Calculated properties

Within r2SCAN+rVV10, the neutral point defect V<sub>Mn</sub> in MnRb<sub>2</sub>S<sub>2</sub> (Ibam, No. 72) (μ_Mn at the Mn-rich limit) is found to have a unrelaxed formation energy of 4.28 eV and a change of net moment of 3 μB.
Within r²SCAN, a neutral La vacancy in La6BO6N3 (Cmcm) (site 4c at 0 0.05 0.25, La-rich) is found to have a unrelaxed formation energy of 11.70 eV.
Within r2SCAN+rVV10, the neutral point defect V<sub>S</sub> in hexagonal gallium(II) sulfide (μ_S at the S-rich limit) is found to have a unrelaxed formation energy of 3.53 eV and a change of net moment of 0.0 μB.
Within r²SCAN, the neutral point defect V<sub>O</sub> in Y<sub>3</sub>SbO<sub>7</sub> (Cmcm, No. 63) (16h site at (0.2, 0.38, 0.53), O-rich conditions) is found to have a unrelaxed formation energy of 5.33 eV and a change of net moment of 0.0 μB.
A neutral H vacancy in Rb3MgH5 (I4/mcm) (site 4c at 0 0 0, H-rich) was studied in r²SCAN, where its unrelaxed formation energy equals 1.11 eV and its change of net moment equals 1 μB.
Within r²SCAN, the neutral point defect V<sub>La</sub> in lanthanum indate (P6<sub>3</sub>cm, No. 185) (2a site (0, 0, 0), La-rich conditions) is found to have a unrelaxed formation energy of 15.74 eV and a change of net moment of 1 μB.
Within r2SCAN+rVV10, the neutral point defect V<sub>Te</sub> in Hf<sub>3</sub>Te<sub>2</sub> (I4/mmm, No. 139) (μ_Te at the Te-rich limit) is found to have a unrelaxed formation energy of 3.46 eV.
Within r²SCAN, the neutral point defect V<sub>Ru</sub> in RuZrSb (F-43m, No. 216) (μ_Ru at the Ru-rich limit) is found to have a unrelaxed formation energy of 0.74 eV and a change of net moment of 0.0 μB.